With r²SCAN+rVV10, we obtain for the reaction MoCl5 → MoCl4* + Cl* on fluorine-functionalized amorphous HfO2 at a coverage of 6.7 F/nm² (simulation cell cross-section 1.19 nm²) (remark: this method missed its lab check on barriers; a lower path may exist; one patch of a glass that a learned potential made; the slab has a lower form) a reaction barrier from the adsorbed state of 0.06 eV and a saddle-point energy relative to the isolated reactants of -1.71 eV.